Simulation summary

r2SCAN run on Y2MoN4 (Imma) finished: net magnetic moment = 0.00 μB/atom
r²SCAN+U run on trigonal CaTiP2O6 (P-3m1) finished: net magnetic moment = 0.00 μB/atom
r2SCAN run on Nb3N (Pnma) finished: net magnetic moment = 0.00 μB/atom
r2SCAN run on triclinic aluminum(I) fluoride (P1) finished: net magnetic moment = 0.00 μB/atom